Calculated properties

Within HSE06, PbGe2STe2 (space group Cm) is found to have a calculated band gap E_g of 0.89 eV. RbAuSe (space group Cmcm) (on the lattice of CsAuSe) was studied in MS2, where its calculated band gap E_g equals 2.06 eV. Be5CdTe6 (space group P31m) was studied in HSE06, where its calculated band gap E_g equals 2.78 eV. Within mBJ, Cs2AcLaSeS3 (space group Pm) is found to have a calculated band gap E_g of 3.26 eV.